Crystal & Symmetry & Case & Functional & Remark & Result & measured \\
\hline
SnSiO4 & Cmmm, no. 65 & -1.5% (001) biaxial strain & revTPSS & - & V/N 10 A^3/atom & - \\
Pb2ZrTiO6 & P4mm & -3% biaxial strain in the (100) plane, other dimensions held & GGA-PBEsol & - & average nearest-neighbor distance 2.025 Å; shortest Zr–X distance (X in the first shell) 1.972 Å; longest Zr–neighbour distance in the first coordination sphere 2.164 Å & - \\
Dy2V2Mn3Al12 & R-3m, no. 166 & - & GGA-PBE & - & unit cell dimension a 9.004 Å; c 12.96 Å & - \\
Li2NCl & P-6m2, no. 187 & - & PET-MAD-S 1.6 (machine-learned potential) & - & V/N 13 A^3/atom & - \\
MoS2 & - & sheet, +1% uniaxial strain along a shortest lattice vector & GGA-PBE & - & valence band maximum below the vacuum level 5.9 eV & - \\
Sc2O3 & Ia-3, no. 206 & with the lattice vectors of In2O3 & r²SCAN & - & computed smallest direct gap 4.194 eV & unstrained Sc2O3 (Ia-3): band gap = 6.0 eV (approximate) \\
In2NAs & R3m, no. 160 & +3% (11-20) biaxial strain & optB88-vdW & - & computed band gap 0.0 eV & - \\
Zn2SnGeO6 & C2/m, no. 12 & - & GGA-PBEsol & doubtful & hole effective mass m_h* harmonically averaged over directions 1.436 m0 & - \\
VPtTe4 & P-3m1, no. 164 & - & PET-OMat-S (machine-learned potential) & without LO-TO splitting & highest optical phonon frequency at Γ 217 cm⁻¹ & - \\
Bi2YScO6 & P3m1 & - & GGA-PBE & - & effective mass of electrons 0.46 m0 & - \\
CoAg & P-6m2 & -3% uniaxial strain along [11-20] & PW91 & - & magnetic moment per atom 0.9 μB/atom & - \\
TaNi & Pm-3m, no. 221 & with the lattice vectors of TaRu & r²SCAN & doubtful & shear modulus (VRH average) 26.90 GPa; polycrystalline Young's modulus (Hill) 76.00 GPa; C11 171.2 GPa; C12 131.9 GPa; C44 33.19 GPa; Poisson's ratio (Hill) 0.413 & - \\
Ge-I & - & - & GFN1-xTB (tight binding) & without LO-TO splitting & highest optical phonon frequency at Γ 229 cm⁻¹ & highest zone-centre phonon = 300.6 cm⁻¹ (diamond, Raman) \\
MgCdZnTe3 & P3m1, no. 156 & - & GGA-PBE & without LO-TO splitting & highest optical phonon frequency at Γ 257 cm⁻¹ & - \\
Cr3TaCN3 & P3m1, no. 156 & +1.6% axial strain in the [0001] direction & GGA-PBEsol & - & computed band gap 0.0 eV & - \\
ScInN2 & R-3m & -1% biaxial strain in the (0001) plane & GW (G0W0@PBE) & - & computed smallest direct gap 3.113 eV & - \\